Calculated properties

Calculations on the (110) surface of NbO2 (space group I41/a) (6.9 Å film) with PBE yield a surface energy γ of 0.79 J/m2.
Calculations on Mo2C (space group Pbcn) with PET-OMat-S (machine-learned potential) yield an atomic volume of 12.5 Å^3/atom.
Calculations on Ga₄Al₄SiGe₃O₂₀ (space group P1) with PBEsol (remark: doubtful: it includes the strain energy of another functional's geometry) yield an energy of mixing ΔE_mix (reference states: GaAlGeO₅ and GaAlSiO₅, both in space group Pc) of 1.007 meV atom⁻¹.
Calculations on a 2D slab of HfSeTe (space group P3m1) (2-layer stack) with LDA (VWN) yield a DOS near E_F (about ±0.2 eV) of 0.239 states/eV per atom.